First-principles data

hydroxylated monoclinic HfO2(001), with 7.6 bridging OH per nm², surface Hf atom (bonded to 6 O, and to Cl of the adsorbate; 1.1 Å below the adsorbate-free surface's top heavy atom) beside the adsorbed product of the step O-H* + TaCl5 → O-TaCl4* + HCl, coverage 0.95 per nm²
functional: PBEsol ΔSCF on r2SCAN+rVV10 geometries
remark: its lab check passed, but had no case like this; the product may have lower forms; less sure for a transition metal in a compound
ΔBE(Hf 4f7/2) vs. the substrate peak: 0.27 eV